rev-vdW-DF2 with HSE06 band edges run on Si₂ON₂ (space group Cmc2₁, #36), Ni interstitial, Δμi = 0 for all elements, relative to the elemental phases (remark: a lower state may be missing; not checked against measurements) finished: formation energy for EF in the middle of the band gap = 3.10 eV, stable charge state q at midgap EF = 0.00 e
r2SCAN+rVV10 run on wurtzite Ga₀.₇₅Sc₀.₂₅N with charge-compensating vacancies on 2.08% of cation sites and 2.08% of N sites, no applied stress, one SQS realization with cell contents Ga₃₅Sc₁₂N₄₇ finished: mean Bader charge on Ga atoms = 1.64 e, mean Bader charge on Sc atoms = 1.89 e, mean Bader charge on N atoms = -1.71 e
PBE0-D3(BJ) run on gaseous Rh(CO)3 finished: electric dipole moment = 0.52 D, highest occupied molecular orbital (HOMO) energy = -6.13 eV, calculated ε_LUMO − ε_HOMO = 2.84 eV, ZPVE = 60.7 kJ mol⁻¹, standard entropy S° at 298 K = 379 J/(mol K), strongest IR band position (harmonic) = 2106 1/cm
transition-state theory on rev-vdW-DF2//r2SCAN+rVV10 run on amorphous MoO₃ with 4.1 OH/nm² (model of the native oxide on Mo), MoCl5 adsorbed on a full inhibitor layer of aniline (bound by aniline + OH* → C6H6N* + H2O; 2.7 per nm²), 10 Pa gas pressure, 1.46 nm² cell (remark: not checked against measurements; one patch of a glass that a learned potential made; with estimated vibrations) finished: log₁₀ of the equilibrium fractional surface coverage of the undissociated molecule at 400 °C, reactions excluded = -6.6
r2SCAN+rVV10//rev-vdW-DF2 run on WHOF₃_ads on tungsten (110) (remark: the same calculation in rev-vdW-DF2 missed its lab check; some starts fell apart, so it may be short-lived) finished: formation energy relative to W(s), HF(g), H₂O(g) and H₂(g) = -4.82 eV
HSE06-D3//r2SCAN+rVV10 run on EtSH adsorbed on Si0.5Ge0.5(100), with OH on each dimer's Si and H on its Ge, on alternate sides of the row, coverage 0.82 per nm², intact (remark: not checked against measurements; one random arrangement of the alloy) finished: Ead (negative values indicate attraction to the surface) = -0.64 eV
r²SCAN run on a-InGaZnO (In:Ga:Zn = 1:3:6), 21 Ga atoms, quenched structure 2, no defects (remark: such values missed their lab check; a learned potential made the glass) finished: mean absolute ⁷¹Ga quadrupolar coupling constant C_Q over all sites = 18.1 MHz, mean abs(C_Q) of ⁷¹Ga (16 sites, Ga–O CN = 4) = 17.8 MHz, mean abs(C_Q) of ⁷¹Ga (5 sites, Ga–O CN = 5) = 19.0 MHz
r2SCAN+rVV10 run on amorphous SiOCN with 11% H (modelled as Si40O40N18C10H14), one Ne atom, at one cell's bottleneck, in a ring of 9 Si, 6 N and 3 O atoms, centred 1.61 Å from the nearest atom of the undisturbed glass, closest contact Ne to H 1.99 Å, at the transition state (remark: the glass is a bond-switching model) finished: highest harmonic frequency of the guest (host atoms fixed) = 240 1/cm, 2nd highest harmonic normal-mode frequency of the gas species with the glass network fixed = 140 1/cm